Cu<sub>2</sub>AgPS<sub>4</sub> (I-42m), Ag monovacancy; r2SCAN with HSE06 band edges; transition level above valence band (0/-1): 0.10 eV; transition level below conduction band (0/-1): 2.43 eV
ZnSr<sub>2</sub>P<sub>2</sub> (Ibam), Cr dopant on a Zn site; r2SCAN+rVV10 with HSE06 band edges (remark: further charges may be stable); transition level above valence band (+2/+1): 0.37 eV; transition level below conduction band (+2/+1): 1.03 eV; transition level above valence band (+1/0): 0.65 eV; transition level below conduction band (+1/0): 0.75 eV; transition level above valence band (0/-1): 1.02 eV; transition level below conduction band (0/-1): 0.38 eV
K<sub>2</sub>ZrB<sub>2</sub>O<sub>6</sub> (R-3m), interstitial O; r2SCAN with HSE06 band edges; transition level above valence band (+1/0): 0.21 eV; transition level below conduction band (+1/0): 5.08 eV; transition level above valence band (0/-2): 2.33 eV; transition level below conduction band (0/-2): 2.96 eV
alpha-alumina (R-3c), Hf dopant on an Al site next to a Ge dopant on an Al site; HSE06; transition level above valence band (+2/0): 4.70 eV; transition level below conduction band (+2/0): 3.40 eV; transition level above valence band (0/-1): 6.76 eV; transition level below conduction band (0/-1): 1.35 eV; transition level above valence band (-1/-2): 6.92 eV; transition level below conduction band (-1/-2): 1.19 eV
AlGeP (P3m1), S on P's site, site 1b at 1/3 2/3 0.08; DD-RSH-CAM (remark: further charges may be stable); transition level above valence band (+1/0): 1.28 eV; transition level below conduction band (+1/0): 0.04 eV
Ca3Ga2P4 (C2/c), Ga on P's site, site 8f at 0.11 0.33 0.48; HSE06; transition level above valence band (+2/+1): 0.10 eV; transition level below conduction band (+2/+1): 1.58 eV; transition level above valence band (+1/0): 0.23 eV; transition level below conduction band (+1/0): 1.45 eV; transition level above valence band (0/-1): 0.56 eV; transition level below conduction band (0/-1): 1.13 eV
scandium aluminate perovskite (Pnma), N dopant on an O site, site 8d at 0.19 0.56 0.69; HSE06 (remark: further charges may be stable); transition level above valence band (+3/+1): 1.25 eV; transition level below conduction band (+3/+1): 5.32 eV; transition level above valence band (+1/0): 1.69 eV; transition level below conduction band (+1/0): 4.88 eV; transition level above valence band (0/-1): 2.16 eV; transition level below conduction band (0/-1): 4.41 eV
arsenic triselenide (C2/m), Br dopant on a Se site, site 4i at 0.47 0 0.71; HSE06; transition level above valence band (+1/-1): 0.87 eV; transition level below conduction band (+1/-1): 0.13 eV
Zn<sub>3</sub>MgS<sub>4</sub> (I-42m), S monovacancy; HSE06; transition level above valence band (+2/0): 1.82 eV; transition level below conduction band (+2/0): 1.80 eV; transition level above valence band (0/-1): 3.36 eV; transition level below conduction band (0/-1): 0.26 eV; transition level above valence band (-1/-2): 3.59 eV; transition level below conduction band (-1/-2): 0.03 eV
Sc2Mo3O12 (Pbcn), F on O's site, site 8d at 0.17 0.36 0.2; HSE06; transition level above valence band (+1/0): 4.01 eV; transition level below conduction band (+1/0): 1.13 eV
Sr5Al2Sb6 (Pnma), C on Sb's site, site 8d at 0.17 0.56 0.17; r2SCAN+rVV10 with HSE06 band edges; transition level above valence band (0/-1): 0.02 eV; transition level below conduction band (0/-1): 1.27 eV
pentabismuth heptaoxide nitrate (P2<sub>1</sub>/c), interstitial O; HSE06 (remark: further charges may be stable); transition level above valence band (0/-2): 1.62 eV; transition level below conduction band (0/-2): 2.29 eV
4H-SiC (P63mc), As on Si's site next to N on C's site; r²SCAN; transition level above valence band (+2/+1): 1.32 eV; transition level above valence band (+1/0): 1.48 eV
InGeO<sub>3</sub> (P-31m), N dopant on an O site; HSE06; transition level above valence band (0/-1): 1.78 eV; transition level below conduction band (0/-1): 0.96 eV
double perovskite MgLa<sub>2</sub>GeO<sub>6</sub>, Al dopant on a Mg site; HSE06; transition level above valence band (+1/-1): 5.26 eV; transition level below conduction band (+1/-1): 0.74 eV
Zn<sub>7</sub>MgSe<sub>8</sub> (F-43m), Zr dopant on a Mg site; HSE06 (remark: further charges may be stable); transition level above valence band (+2/+1): 1.39 eV; transition level below conduction band (+2/+1): 1.10 eV; transition level above valence band (+1/0): 2.37 eV; transition level below conduction band (+1/0): 0.12 eV